Simulation summary

Q: What does rev-vdW-DF2 give for a single Ta atom adsorbed on clean orthorhombic NiSi(010) (Pnma axes, b shortest) (remark: the same calculation in r2SCAN+rVV10 missed its lab check on metal adatoms; the adatom is only metastable, as it can enter the surface; the adatom is metastable, as it's lower once it enters or rearranges the surface; the thin slab distorts; the surface is metastable, as it has a lower form)?
A: The energy of adsorption from the free atom (negative for stable adsorption) is -7.551 eV.

Q: What does r2SCAN give for the Cl_O-C_Al associate in alpha-Al₂O₃ [R3̄c] (charge +1, C1 symmetry, local vibrational mode: the highest of 3, mainly a stretch of O-C) (remark: its lab check passed, but had no case like this)?
A: The harmonic isotopic shift Δν relative to ¹²C on ¹³C labeling of the defect's C atom is -30.5 1/cm and the ¹⁶O → ¹⁸O isotope shift of the harmonic frequency for an O atom 1.36 Å from the defect C atom is -15.5 1/cm.

Task: estimate the HSE06-D3(BJ) on r²SCAN+rVV10 geometries result for the SnSSe-on-ZrSe₂ bilayer, AbC CbA stacked, with the SnSSe layer ordered Se-Sn-S upward (stacking listed bottom to top, anions in uppercase, layers strained to a common in-plane lattice constant) (remark: not checked against measurements).
Answer: potential step ΔV (upper minus lower vacuum) -248.6 mV

Task: estimate the transition-state theory on r²SCAN+rVV10 result for the reaction O-W(NtBu)2(NMe2)* + O3 → O-W(NtBu)2(NMeCH2-OOOH)* (oxidant's insertion; following O-H* + W(NtBu)2(NMe2)2 → O-W(NtBu)2(NMe2)* + HNMe2; the grafted W is bonded to one O of the surface) on silanol-terminated SiO₂(101) in the α-cristobalite structure, αOH = 4.9 OH/nm² (single silanols only) (1.63 nm² surface cell) (remark: not checked against measurements; a higher saddle may lie on the way; a lower path may exist; an electron probably moves on adsorption; one determinant describes ozone poorly; the surface has already gained unpaired spins).
Answer: log₁₀ of the first-order rate constant for reaction from the adsorbed state, in s⁻¹, at 100 °C 3.8, log₁₀ of the first-order rate constant for reaction from the adsorbed state, in s⁻¹, at 200 °C 5.9, log₁₀ of the first-order rate constant for reaction from the adsorbed state, in s⁻¹, at 300 °C 7.2 and log₁₀ of the first-order rate constant for reaction from the adsorbed state, in s⁻¹, at 400 °C 8.2

Q: What does PBEsol on rescaled r²SCAN geometries give for a freestanding [110]-oriented nanowire, 0.81 nm in diameter, of Mo₃Al [Pm3̄n] (24 atoms per unit cell, composition Al₆Mo₁₈, T = 300 K, transport along the wire axis) (remark: not checked against measurements; functionals differ widely on its moments; its moments gain little, and may vanish with more k-points)?
A: The ballistic conductance at E − EF = -0.2 eV is 1.66 G₀, the ballistic conductance at E − EF = -0.1 eV is 1.99 G₀, the ballistic conductance at E − EF = +0.1 eV is 1.76 G₀ and the ballistic conductance at E − EF = +0.2 eV is 1.17 G₀.

Q: What does PBEsol with a finer k-mesh on r²SCAN+rVV10 geometries give for a shorted metal-ferroelectric-metal structure of Pca2_1 ZrO₂(111) with Ru(0001) as top and bottom electrodes (abrupt-interface single-domain slab with 10 cation planes, film lattice imposed in plane on hcp Ru, zero of polarization at cubic fluorite) (remark: the same calculation in HSE06 missed its lab check)?
A: The electron barrier height for polarization directed away from the interface is 1.38 eV, the electron SBH at the interface on the head side of the polarization vector is 1.60 eV, the hole Schottky barrier height with polarization pointing away from the interface is 2.44 eV and the hole Schottky barrier height with polarization pointing toward the interface is 2.22 eV.

Q: What does rev-vdW-DF2//r²SCAN+rVV10 give for reconstructed hydroxylated tetragonal SrTiO₃(001) with SrO termination, μ2-OH bridging two Sr plus lattice OH, after substitution of 1.7 OH/nm² by Br (1.21 nm² surface cell)?
A: The vacuum level shift relative to the unmodified surface, referenced to the electrostatic potential deep in the slab is 1.54 eV.

Q: What does r2SCAN give for the Gd_Al defect in Ga₇AlAs₈ [F4̄3m] (atomically ordered alloy)?
A: The shortest Gd–As bond length, q = 0 is 2.70 Å and the off-centre displacement of the Gd atom at charge 0 is 0.40 Å.

Task: estimate the r²SCAN+rVV10 result for (Sr, Ti)-codoped AlN in the rocksalt structure (8.33% and 8.33% of cation sites, respectively) (cell and ions relaxed to zero stress, single Al₄₀Sr₄Ti₄N₄₈ SQS cell) (remark: this method missed its lab check).
Answer: energy referenced to the wurtzite polymorph 378.8 meV per formula unit

Q: What does HSE06 + one-dimensional multiphonon theory give for the Ru_Sn defect in tetragonal rutile SnO₂ (overall spin moment 3 μB when the defect charge is +1, 2 μB when it is 0) (remark: other routes probably dominate; such values missed their lab check badly, and real capture can be far faster)?
A: The direct MPE electron capture cross section at 300 K (initial charge +1) is 1.2e-17 cm², the direct MPE electron capture cross section at 150 K (initial charge +1) is 1.1e-17 cm², the direct MPE electron capture cross section at 450 K (initial charge +1) is 1.9e-17 cm², the direct multiphonon electron capture coefficient at 300 K for the defect in charge state +1 is 3e-10 cm³/s and the Eσ for electron capture near 300 K, initial charge state q = +1 is 0.02 eV.

Q: What does r2SCAN give for an O atom (of a hydroxyl; neighbours Zn at 2.00 Å (which has 4 O), Zn at 2.06 Å (4 O), Zn at 2.11 Å (4 O); H at 0.987 Å; 0.99 Å from the defect) at interstitial H (charge +1; as a hydroxyl; nearest metals Zn at 2.4 Å, Zn at 2.4 Å, Zn at 2.7 Å, In at 2.8 Å and Ga at 2.9 Å) in amorphous InGaZnO4 of low density (5.24 g/cm³) (remark: such values missed their lab check; a learned potential made the glass; includes a lasting rearrangement of the glass)?
A: The C_Q(¹⁷O) is -4.84 MHz and the EFG asymmetry parameter η is 0.51.

Q: What does r²SCAN+rVV10 give for the reaction AlCl3(g) → AlCl2* + Cl* (dissociative adsorption; AlCl2 goes to the N atom and Cl to the Al atom) at two top atoms that face each other across a trough (bare Al and bare N) on clean AlN(10-10) (1.23 nm² cell) (remark: charges from the smooth valence density)?
A: The total Bader charge of the atoms that came from the gas, at the transition state is -0.12 e and the total Bader charge of the atoms that came from the gas, with the products adsorbed is -0.12 e.

Task: estimate the HISS result for a pristine Hf-O bond near the interface of amorphous HfO₂ on one-layer MoS₂ (1.6 Å into the amorphous HfO2 from interface 1, total charge 0, reaction: Hf-O + H2 → Hf-H + H-O) (remark: one path at one site in one model; not checked against measurements).
Answer: initial-state energy relative to the isolated neutral site and gas-phase H₂ 0.69 eV, transition-state energy relative to the isolated neutral site and gas-phase H₂ 1.28 eV and energy of the final state with respect to the neutral site plus free H₂ 0.95 eV

Q: What does HSE06 give for Cl replacing an outer-sublayer S atom in free-standing monolayer TiS₃?
A: The stable charge state, max. is 1 e and the lowest stable charge state is -1 e.

Q: What does HSE06 give for a Zn atom (bonded to 4 O at 1.90 to 2.05 Å; 3.6 Å from the defect's centre; 1.2 Å into the amorphous HfO2 from the interface) at an O vacancy (charge 0; 2.4 Å into the amorphous InGaZnO4 from the interface) in a stack of amorphous HfO2 on amorphous InGaZnO4 (remark: one small model of the interface; includes a wider rearrangement of the stack; atoms move off their sites)?
A: The ground-state Zn partial charge from intrinsic atomic orbitals is 1.52 e.

Task: estimate the DD-r²SCAN result for the Os_Ti defect in rutile (TiO₂) (overall spin moment 2 μB when the defect charge is +2, 3 μB when it is +1) (remark: depends on the cell's size).
Answer: mass-weighted atomic displacement between the relaxed +2 and +1 charge states 1.53 amu^½ Å and maximum atomic displacement between charge states +2 and +1 0.08 Å

Task: estimate the r2SCAN result for an O atom (neighbours Ga at 1.79 Å (which has 4 O), Zn at 1.91 Å (4 O), Zn at 1.94 Å (4 O)) in amorphous oxide with a metal composition of In:Ga:Zn = 1:3:6 (non-defective cell, melt-quench realization 6) (remark: not checked against measurements; a learned potential made the glass).
Answer: initial-state chemical shift of the O 1s binding energy from its mean in the defect-free film -0.01 eV

Task: estimate the harmonic transition-state theory on rev-vdW-DF2 result for SiH₃Cl* → SiH₃* + Cl* on Co/Si-terminated CoSi(100) with 8.5 Cl/nm² preadsorbed (surface cell area 1.17 nm²) (remark: this method missed its lab check on clean surfaces' barriers; the saddle has no imaginary mode on a rigid slab; the layer rearranges into a higher form than its reference, and a lower one may exist).
Answer: log₁₀ of the reaction probability per gas-surface collision at 300 °C, without blocking by the layer -31.1

Q: What does B3LYP-D4/C-PCM with no outer waters give for aqueous [Ce(H3SiO4)2(H2O)6]⁺ (square antiprismatic, doublet, ligand bound by 2 O, protonated at O ×6; ligand, in any protonation state: silicate)?
A: The min. Ce–O bond length (ligand O) is 2.314 Å, the longest Ce–O bond to the ligand is 2.340 Å, the shortest cerium–water bond length is 2.607 Å and the maximum Ce–O(water) bond length is 2.801 Å.

Task: estimate the HSE06 result for the Pt_Si defect in 3C-SiC [F4̄3m] (3C polytype, charge -1, spin 3/2, about Td symmetry, nucleus: C with 4 Si at 1.88 to 1.89 Å, 3.62 Å from the atom with the most spin, mean of 12 alike).
Answer: isotropic ¹³C hyperfine coupling constant 0.80 MHz, axial component b of the carbon-13 hyperfine tensor (A∥ = a + 2b) 0.19 MHz, spin density integrated over the atom's Voronoi cell 0.007 electrons and PAW-sphere p spin population of the atom 0.002 electrons

Task: estimate the CCSD(T)//ωB97X-D3(BJ) result for the gas-phase dissociation ZnMe2(NCMe) → ZnMe(NCMe) + CH3 (NCMe: acetonitrile) (remark: not checked against measurements).
Answer: BDE(0 K) 3.20 eV

Task: estimate the result of a mean-field microkinetic model on r²SCAN+rVV10//rev-vdW-DF2 (worse than guessing on published processes) for thermal ALD of Cu from [Cu(MeNC(Me)NMe)]2 and (CH₃)₂NNH₂ (precursor first) on Cu(111) (doses: 10 Pa for 2 s then 100 Pa for 10 s, with 5 s purges, Me-amd: N,N'-dimethylacetamidinate) (remark: this model missed its lab check; the precursor already loosens a ligand as it lands; the model has no sink for the precursor's carbon, so any that stays limits growth; unlimited, CVD-like growth from an endless supply of gas).
Answer: net growth per cycle (GPC) of Cu at 100 °C 1.8 atoms/nm², net growth per cycle (GPC) of Cu at 200 °C 63 atoms/nm² and net growth per cycle (GPC) of Cu at 300 °C 16000 atoms/nm²

Task: estimate the HSE06 result for O_i near the a-Al₂O₃/a-InGaZnO₄ interface (1.5 Å into the amorphous InGaZnO4 from interface 2, bonded to 1 In + 2 O at charge +2, bonded to 1 Al + 1 Ga + 1 In + 1 Zn at charge -2, Fermi level at the VBM of amorphous InGaZnO4, against O2 molecules) (remark: one site in one model; includes a wider rearrangement of the stack; not converged with the cell's size; its depth differs with its charge; not checked against measurements).
Answer: formation energy for a defect charge of -2 4.09 eV

Q: What does HSE06 on r²SCAN geometries give for InAs (F-43m) with Sb on 3.12% of the As sites (5.6×10²⁰ cm⁻³) (periodic array of neutral dopants, at the undoped r2SCAN+rVV10 lattice, no spin-orbit coupling) (remark: this method missed its lab check)?
A: The calculated doping-induced change in the separation of the host-like conduction and valence band edges is 0.011 eV.

Q: What does HISS give for the Hᵢ defect in wurtzite BeO (μ_tot(q = +1) = 0 μB, μ_tot(q = 0) = 1 μB, q = +1 in a metastable atomic configuration) (remark: one charge is never the lowest (negative U); this method missed its lab check)?
A: The charge-state transition level (+/0) referenced to the VBM is 6.52 eV and the charge-state transition level (+/0) under the CBM is 4.32 eV.

Task: estimate the rev-vdW-DF2 result for an ordered monolayer of the carboxylic acid C11H5F17O2 (R-COOH → RCOO* + H*, R = 1H,1H,2H,2H-perfluorodecyl, H* on a surface anion) on bare MgO(100) surface (3.79 molecules per square nanometre, with 2 in the computational cell) (remark: this kind of calculation missed its lab check).
Answer: d_SAM (top uncoated-surface atom to top adsorbate atom, excl. H) 15.5 Å

Q: What does RPBE ΔSCF on r²SCAN+rVV10 geometries give for a surface Co atom (bonded to 9 Co, and to 2 C of the adsorbate; 0.1 Å above the adsorbate-free surface's top heavy atom; one of 2 alike) beside intact adsorbed PhSH on adsorbate-free Co (0001) facet (areal coverage of 1.19 per square nanometer) (remark: its lab check passed, but had no case like this; its calibration, in a metal, may not carry over; at best metastable, as a reacted form is lower; about the mean of a spin-split line)?
A: The Co 2p3/2 core-level binding energy (CLBE, Fermi-level reference, aligned to one measured peak) is 778.19 eV.

Q: What does HSE06 give for Si on Hf's site next to a vacancy of Hf in HfSiO4 [I41/amd] (charge -1, spin 1/2, about C1 symmetry)?
A: The summed spin population Σρ(Hf) is -0.01 electrons, the summed spin population Σρ(O) is 1.01 electrons and the summed spin population Σρ(Si) is -0.01 electrons.

Task: estimate the HSE06 result for an O vacancy with added Cl near the interface of HfO2/SiO2 on Si(001) (0.1 Å into the amorphous SiO2 from interface 1, the upper (001) face of Si against SiO2) (remark: one site in one model; one charge is only metastable; the passivant doesn't stay bonded at the defect; its rebonding leaves an atom further out short of a bond; its depth differs with its charge; this method missed its lab check).
Answer: defect level (0/-1) above EV of silicon -1.49 eV

Task: estimate the HSE06 result for Mn on Zr's site in monoclinic ZrO2 [P21/c] (charge -2, spin 5/2, about C1 symmetry, nucleus: Zr with 7 O at 1.97 to 2.33 Å, 3.85 Å from the atom with the most spin) (remark: hardly checked against measurements for such a metal; the isotropic part lacks core polarization).
Answer: Zr-91 spin-dipolar hyperfine constant A_dip (A∥ = A_iso + 2A_dip) -0.18 MHz

Q: What does r2SCAN give for an O atom (bonded to 2 Ga and 1 Zn; 3.69 Å from the defect) at interstitial H (charge -1; as H on metal; nearest metals Zn at 1.7 Å, Zn at 1.8 Å, Zn at 2.3 Å, Zn at 2.4 Å and Zn at 2.7 Å) in amorphous Ga-Zn oxide (Ga:Zn = 1:1) (remark: such values missed their lab check; a learned potential made the glass; usually not the lowest form at this charge; includes a lasting rearrangement of the glass)?
A: The C_Q(¹⁷O) is 5.41 MHz and the EFG asymmetry parameter η is 0.59.

Q: What does harmonic transition-state theory on rev-vdW-DF2 give for the dissociation of adsorbed SiH₃N(CH₃)₂ into adsorbed N(CH₃)₂ and SiH₃ on Si-terminated TaSi₂(101̄2) with 17.7 preadsorbed Ta atoms per nm² (surface cell area 1.53 nm²) (remark: this method missed its lab check on clean surfaces' barriers; an adsorbed state may be short-lived; it may split as it lands; the layer has a lower arrangement that the search missed; may be too fast, as any rise to the separated fragments isn't counted; further bonds break past the saddle)?
A: The log10 of the forward rate constant in s⁻¹ at 200 °C is 11.6, the log10 of the forward rate constant in s⁻¹ at 300 °C is 11.9 and the log10 of the forward rate constant in s⁻¹ at 400 °C is 12.1.